First-principles data

| compound | case | method | remark | result |
|---|---|---|---|---|
| NH<sub>2</sub>- and NH-containing a-Si<sub>3</sub>N<sub>4</sub> in a rearranged atomic configuration | recoil ejection of H from the surface, H recoil perpendicular to and away from the surface, outermost site, 1 H–N surface bond, cell area 1.16 nm², 0 K | r2SCAN molecular dynamics | not checked against measurements; a learned potential made the glass | recoil ejection threshold 5.58 eV; threshold recoil energy normalized to the frozen-atom removal energy 1.08 |
| (100) silicon substrate, originally bare with buckled dimers in a p(2×2) pattern, that has taken up 6.8 × 10¹⁴ Cl atoms cm⁻² | recoil ejection of Cl from the surface, Cl recoil perpendicular to and away from the surface, outermost site, 1 Cl–Si surface bond, cell area 1.18 nm², 0 K | r2SCAN molecular dynamics | this method missed its lab check on differences between elements' cohesive energies | recoil ejection threshold 5.02 eV; threshold recoil energy normalized to the frozen-atom removal energy 1.24 |
| amorphous SiO<sub>2</sub> with 1.4 free OH groups per nm² | recoil ejection of O from the surface, 1.45 nm² slab at 0 K, O launched along the outward normal from 0.64 Å below the top atom, 2 bonds to substrate Si | r2SCAN molecular dynamics | not checked against measurements; a learned potential made the glass | recoil ejection threshold 11.0 eV; threshold recoil energy normalized to the frozen-atom removal energy 1.18 |
| amorphous HfO2 with 6.7 OH per nm², then modified (OH replaced by F: 0.8 per nm²) | recoil ejection of HfF from the surface, kick along the outward normal to the group HfF as a whole, which has 6 Hf-O bonds to the surface and whose Hf lies 1.67 Å below the highest atom, 1.19 nm² cell at 0 K | r2SCAN molecular dynamics | not checked against measurements; may be off, as the trajectory didn't conserve energy well; the fragment may still share charge with the slab where its flight was stopped; it passes close to another atom; a learned potential made the glass; the threshold for a recoil of one of its atoms alone could be quite different | threshold recoil energy (at which the Hf leaves as HfF(OH)4) 15.2 eV |
| Si0.5Ge0.5(100)-(2×1), with one H on each dimer atom, then modified (added HF: 1.6 per nm²) | recoil ejection of GeH2 from the surface, kick along the outward normal to the group GeH2 as a whole, which has 1 Ge-Ge and 1 Ge-Si bonds to the surface and whose Ge lies 1.34 Å below the highest atom, 1.22 nm² cell at 0 K | r2SCAN molecular dynamics | not checked against measurements | recoil ejection threshold 5.35 eV; threshold recoil energy normalized to the frozen-atom removal energy 1.24 |
| monolayer WS<sub>2</sub> | recoil ejection of S from the surface, T = 0 K, cell area A = 1.39 nm², outward recoil ⊥ surface, outermost S bound to 3 substrate W atoms | r2SCAN molecular dynamics | not checked against measurements | recoil ejection threshold 6.45 eV; threshold recoil energy normalized to the frozen-atom removal energy 1.03 |
| p(2×2)-reconstructed clean Ge(100) with buckled dimers | recoil ejection of Ge from the surface, kick 25° from the outward normal at a random open azimuth to the Ge atom, which has 3 Ge-Ge bonds to the surface and is outermost, 1.28 nm² cell at 0 K | r2SCAN molecular dynamics | this method missed its lab check on differences between elements' cohesive energies | recoil ejection threshold 5.99 eV; threshold recoil energy normalized to the frozen-atom removal energy 1.16 |
| initially bare TiN(100), then modified (N replaced by 3 F: 2.8 per nm²) | recoil ejection of F from the surface, T = 0 K, cell area A = 0.71 nm², outward recoil ⊥ surface, outermost F bound to 2 substrate Ti atoms | r2SCAN molecular dynamics | not checked against measurements; the fragment may still share charge with the slab where its flight was stopped | recoil ejection threshold 9.34 eV; threshold recoil energy normalized to the frozen-atom removal energy 1.38 |
| initially clean Cu(111) surface with F at a coverage of 1.5 × 10¹⁴ cm⁻² | recoil ejection of CuF from the surface, kick along the outward normal to the group CuF as a whole with ligands that it shared with its neighbours, which has 9 Cu-Cu and 2 F-Cu bonds to the surface and whose Cu lies 1.40 Å below the highest atom, 0.66 nm² cell at 0 K | r2SCAN molecular dynamics | this method missed its lab check on differences between elements' cohesive energies; may be off, as the trajectory didn't conserve energy well; the threshold for a recoil of one of its atoms alone could be quite different | recoil ejection threshold 5.16 eV; threshold recoil energy normalized to the frozen-atom removal energy 0.99 |
| monolayer WSe<sub>2</sub> | recoil ejection of Se from the surface, T = 0 K, cell area A = 1.51 nm², outward recoil ⊥ surface, outermost Se bound to 3 substrate W atoms | r2SCAN molecular dynamics | not checked against measurements | recoil ejection threshold 6.07 eV; threshold recoil energy normalized to the frozen-atom removal energy 1.04 |
| bare TaC(100) surface | recoil ejection of C from the surface, T = 0 K, cell area A = 0.79 nm², outward recoil ⊥ surface, outermost C bound to 5 substrate Ta atoms | r2SCAN molecular dynamics | not checked against measurements | recoil ejection threshold 8.96 eV; threshold recoil energy normalized to the frozen-atom removal energy 1.02 |
| bare AlN(10-10) | recoil ejection of Al from the surface, kick along the outward normal to the Al atom, which has 3 Al-N bonds to the surface and lies 0.21 Å below the highest atom, 0.93 nm² cell at 0 K | r2SCAN molecular dynamics | not checked against measurements | recoil ejection threshold 13.7 eV; threshold recoil energy normalized to the frozen-atom removal energy 1.17 |
| initially clean W(110) surface with H at a coverage of 14.2 × 10¹⁴ cm⁻² | recoil ejection of W from the surface, kick along the outward normal to the W atom, which has 10 W-W and 3 W-H bonds to the surface and lies 1.10 Å below the highest atom, 0.85 nm² cell at 0 K | r2SCAN molecular dynamics | this method missed its lab check on differences between elements' cohesive energies; the free atom's calculated spin isn't the real one's; it probably has to squeeze past another atom | recoil ejection threshold 11.1 eV; threshold recoil energy normalized to the frozen-atom removal energy 1.11 |
| bare α-Al2O3(0001) | recoil ejection of Al from the surface, T = 0 K, cell area A = 1.37 nm², outward recoil ⊥ surface, outermost Al bound to 3 substrate O atoms | r2SCAN molecular dynamics | not checked against measurements | recoil ejection threshold 16.9 eV; threshold recoil energy normalized to the frozen-atom removal energy 1.18 |
| bare MgO(100) surface | recoil ejection of O from the surface, T = 0 K, cell area A = 1.41 nm², outward recoil ⊥ surface, outermost O bound to 5 substrate Mg atoms | r2SCAN molecular dynamics | not checked against measurements | recoil ejection threshold 11.1 eV; threshold recoil energy normalized to the frozen-atom removal energy 1.16 |
| 4H-SiC(0001), with one OH on each top Si atom | recoil ejection of OH from the surface, 0.98 nm² cell, 0 K, initial velocity along the outward normal given to the whole OH unit, which is anchored by 1 O-Si bond and whose O sits 0.41 Å below the top atom | r2SCAN molecular dynamics | not checked against measurements; the threshold for a recoil of one of its atoms alone could be quite different | recoil ejection threshold 6.60 eV; threshold recoil energy normalized to the frozen-atom removal energy 1.14 |